Computed values

At the DFT (r2SCAN) level, rhombohedral Mg5Ag (R32) (in the Mg5In lattice) shows a computed energy band gap of 0.0 eV. According to DFT (r2SCAN), tetragonal MoNb2CN2 (I4/mmm) has a computed energy band gap of 0.0 eV. According to DFT (LDA), triclinic CaAl2SeTe3 (P1) (remark: doubtful: the cells may differ in a second way, such as a distortion that only some of them made, so their differences needn't come from the stated change) has a computed energy band gap of 2.3 eV. According to hybrid DFT (HSE06), tetragonal Cd2ZnSe2Te (I-4m2) has a computed energy band gap of 1.4 eV. At the LDA+SOC level, tetragonal TaV2N3 (P4/mmm) shows a computed energy band gap of 0.0 eV. At the hybrid DFT (HSE06) level, orthorhombic VNb2TaC4 (Pmm2) shows a computed energy band gap of 0.0 eV. At the N12-SX level, rhombohedral NaFeS3 (R-3) (+1% (0001) biaxial strain) shows a computed energy band gap of 0.0 eV. According to hybrid DFT (HSE06), tetragonal Zn2STe (P-4m2) has a computed energy band gap of 1.9 eV. As measured, ZnS0.5Te0.5 (alloy) has a band gap of 2.36 eV. According to r2SCAN+rVV10, rhombohedral WTe2 (R3m) has a computed energy band gap of 1.1 eV. As measured, WTe2 (1T', 6-layer polytype) has a band gap of 0.06 eV (quantum spin Hall monolayer on bilayer graphene/6H-SiC, ARPES). According to hybrid DFT (HSE06), hexagonal NiMoP2 (P63/mmc) has a computed energy band gap of 0.0 eV. According to HSE03, Sc6As2PSe3 (C2/m) (+2.4% uniaxial strain along [100], other dimensions held) has a computed energy band gap of 0.0 eV. At the N12-SX level, trigonal CsSrGaCl6 (P312) shows a computed energy band gap of 5.2 eV.